Computed values

| crystal | symmetry | case | functional | remark | substitutional energy [eV] |
|---|---|---|---|---|---|
| 4H-silicon carbide | - | P at the Si position (P(Si)) (site 2 of 2), +1.2% (0001) epitaxial strain, dopant fraction 1/16 | PBE | - | 2.00 |
| Nb2Mo2SSe7 | #156 | P at the Se position (P(Se)) (site 5 of 7), sublattice concentration 1/21 | PBE+D3(BJ) | - | 1.25 |
| Mo4S7Se | #156 | In at the Mo position (In(Mo)) (site 3 of 4), sublattice concentration 1/16 | r²SCAN | doubtful: it includes the strain energy of another functional's geometry | 5.49 |
| WMoS3Se | P3m1 | V substituting for W, 1 in 4 | r²SCAN+D3(BJ) | - | -0.27 |
| NbWS4 | P-6m2 | P substituting for S (next to 3 W), 1 in 16 | PBE | doubtful: it includes the strain energy of another functional's geometry | 1.67 |
| NbSiC2 | P3m1 | W substituting for Nb (site 1 of 2), 1 in 8 | PBEsol | - | 0.62 |
| silica (SiO2) | #1 | Ga at the Si position (Ga(Si)) (site 1 of 4), sublattice concentration 1/8 | PBE | - | 5.56 |
| Ta2NbN3 | P-62c | Hf substituting for Ta (6-fold site), 1 in 12 | PET-OMat-S (machine-learned potential) | - | -1.19 |
| ruthenium dioxide (RuO2) | #136 | N at the O position (N(O)), sublattice concentration 1/16 | PBE | doubtful: it includes the strain energy of another functional's geometry | 2.27 |
| VNbSe4 | #187 | Ge at the Nb position (Ge(Nb)), sublattice concentration 1/4 | PBE+D3(BJ) | - | 3.81 |
| TiSiC2 | #156 | P at the C position (P(C)) (site 6 of 6), sublattice concentration 1/18 | PBE | doubtful: it includes the strain energy of another functional's geometry | 0.65 |
| aluminum (Al) | - | Cd at a substitutional site (Cd(Al)), sublattice concentration 1/27 | PET-OMAD-S (machine-learned potential) | - | 0.51 |